Simulation summary

polar o-Hf₀.₅Zr₀.₅O₂ with 6.25% of the cations replaced by Lu and 1.56% of the O sites left vacant as compensation, (001) film at 0% biaxial strain, one quasi-random Hf15Zr15Lu2O63 cell, uniform polarization reversal with the polar and spacer layers swapping roles | r2SCAN (remark: not checked against measurements) | E_reversed − E_initial (dopants fixed in place): 13.8 meV per formula unit | spontaneous polarization P_s (half the switched charge along c): 47.4 μC/cm2
amorphous TiSi2O6, one CH4 molecule, at one cell's lowest site, centred 2.75 Å from the nearest atom of the undisturbed glass, closest contact H to O 2.48 Å | r²SCAN+rVV10 (remark: not checked against measurements; a learned potential made the glass; bonds of the glass change; counted from a lower form of the glass) | dissolution energy (referenced to the free gas, negative if favorable): 0.00 eV | E_sol(with ZPE) − E_sol(without ZPE): 0.10 eV
amorphous phase of In-Ga-Zn-O with 2:1:2 cation stoichiometry, O atom (neighbours Zn at 1.97 Å (which has 4 O), Zn at 2.09 Å (5 O), In at 2.10 Å (5 O), In at 2.18 Å (6 O)), defect-free, quenched sample 7, 1 eV broadening, energy scale calibrated to ZnO's measured peak | r²SCAN with half a core hole (remark: such values missed their lab check; a learned potential made the glass) | O K-edge absorption onset at a cross section of 0.25 Mb: 531.49 eV | center of gravity of the O K-edge absorption from 528 to 548 eV: 538.73 eV | 1st peak energy in O K-XANES (of 2 peaks): 534.9 eV | O K-edge absorption peak energy (2nd of 2 peaks): 541.7 eV
hydroxylated monoclinic ZrO₂(001) surface (7.5 bridging OH/nm²), N atom (in C8H26HfN4; bonded to H, 2 C and Hf; donating an H bond to O) of reacted Hf(NMe2)4 (turned into C8H26HfN4 (with H2 from the slab, on O)), coverage 0.93 per nm² | r²SCAN ΔSCF on r²SCAN+rVV10 geometries (remark: its lab check passed, but had no case like this; other products may be lower) | E_B(N 1s) (adsorbate-free surface E_vac = 0, calibrated to one experimental line): 404.54 eV
one-electron reduction of aqueous [WF₅(H₂O)] to [WF₅(H₂O)]⁻ | PBE0-D3(BJ)/SMD//B3LYP-D4 with 12 explicit outer waters (remark: the method's mean absolute error on like measurements is 0.19 V; a species often fell apart among outer waters) | standard electrode potential vs SHE: -0.15 V
cleavage of CH₃C* into CH₂C* and H* on the Al/Cu-terminated (101) surface of θ-phase CuAl₂ | harmonic transition-state theory on r²SCAN+rVV10//rev-vdW-DF2 (remark: the same calculation in rev-vdW-DF2 missed its lab check on barriers) | base-10 logarithm of the forward reaction rate constant in s⁻¹ at 200 °C: 4.2 | base-10 logarithm of the forward reaction rate constant in s⁻¹ at 300 °C: 5.7 | base-10 logarithm of the forward reaction rate constant in s⁻¹ at 400 °C: 6.7
O vacancy near the interfaces of ZrO₂ over SiO₂ on Si(001), 1.7 Å into the amorphous SiO2 from interface 3, the second interface of SiO2 with ZrO2, at a site bonded to 2 Si | TASK (remark: one site in one model; one charge is only metastable; the same calculation in HSE06 missed its lab check) | (+1/0) charge transition level above the Si VBM: -1.12 eV
amorphous ternary oxide containing indium and zinc in a mole ratio of 2 to 1, O atom (bonded to 3 In at 2.06 to 2.13 Å), defect-free, quenched sample 8 | r²SCAN with semicore states (remark: such values missed their lab check; a learned potential made the glass) | ¹⁷O quadrupolar coupling constant C_Q: 3.82 MHz
an antiparallel bilayer of GaSe-type GaTe with its upper layer shifted 1/6 of the cell's long diagonal from AbbA AccA stacking, sites lettered from the bottom, anions in capitals, AbbA BaaB is at 1/3 | r²SCAN+rVV10 (remark: not checked against measurements) | ΔE w.r.t. AbbA BaaB stacking: 51.80 meV per unit cell | interlayer distance between facing atomic planes: 3.995 angstrom
gas-phase dissociation PH2(hmds)⁺ → PH2⁺ + hmds, hmds: bis(trimethylsilyl)amido | ωB97M-V//ωB97X-D3(BJ) (remark: not checked against measurements) | energy of dissociation at 0 K: 5.57 eV
o-HfO₂ [Pca2₁], Mg–Si complex (Mg_Hf–Si_Hf), charge -1, spin 1/2, about C1 symmetry, nucleus: Hf with 7 O at 2.03 to 2.44 Å, 2.44 Å from the atom with the most spin | r²SCAN on HSE06 geometries (remark: this charge is never the stable one; the electron may be partly the host's own; the isotropic part lacks core polarization) | Hf-177 isotropic HFCC: -5.27 MHz | ¹⁷⁷Hf dipolar HFC A_dip (A∥ = A_iso + 2A_dip): -0.14 MHz
adsorbate-free Ta(110), O atom (bonded to 3 Ta of the surface) of reacted N2O (split into N2 (on Ta) and O (on Ta)), coverage 0.81 per nm² | RPBE ΔSCF on r²SCAN+rVV10 geometries (remark: not checked against measurements; other products may be lower) | O 1s BE shift (after adding the work function of the surface without adsorbates, reference: O attached to N in N₂O vapor): -6.31 eV
short-circuited Pt(111)/Hf₀.₅Zr₀.₅O₂(111)/Pt(111) capacitor with the film in the ferroelectric Pca2_1 phase, 6 cation planes thick, ordered alloy, fcc Pt strained to fit the film, abrupt single-domain model, polarization counted from cubic fluorite, polarized from bottom to top, with one O vacancy just under cation plane 6 from the bottom (by its place in the cubic fluorite), on a site that is fourfold in the bulk, one per 45 Å², neutral cell | PBEsol with a finer k-mesh on r²SCAN+rVV10 geometries (remark: not checked against measurements; an electrode reconstructed; includes a slide or shear of the stack; includes the electrode's rearranging) | uncorrected energy cost of creating a vacancy, taking O₂ at 0 K as the reference state: 4.67 eV
the aqueous cleavage of the Si-Ge bond of Si(OH)-Ge at a corner of a ten-atom cage cut from silicon and capped with H, as on a (111) face, with Si elsewhere (a cluster model of SiGe) by F⁻, 3 further explicit waters, etchant at 1 mol/L, associative path | r²SCAN-D4/SMD//B3LYP-D4 (remark: this method missed its lab check; no saddle was found, so a constrained structure stands in for it) | ΔG of TS2 vs. separated reactants (Si–Ge cleavage, 25 °C): 36.5 kJ/mol
amorphous phase of In-Ga-Zn-O with 3:1:1 cation stoichiometry, O atom (bonded to 3 In and 1 Ga at 1.82 to 2.39 Å), defect-free, quenched sample 8 | LAK on r²SCAN geometries (remark: such values missed their lab check; a learned potential made the glass) | ¹⁷O quadrupolar coupling constant C_Q: -2.27 MHz
elementary step Ru(CH₃C(CH₂)CH₃)Cl(CO)₃* → RuCl(CO)₃* + CH₃C(CH₂)CH₃* over Al–Ru-terminated RuAl(110) | harmonic transition-state theory on optB88-vdW//rev-vdW-DF2 (remark: the same calculation in rev-vdW-DF2 missed its lab check on barriers; the barrier may be far too high, as the path may not begin at the reactant's lowest pose) | common logarithm of the rate constant of the back reaction in s⁻¹ per site, at 300 °C and unit coverages: 2.8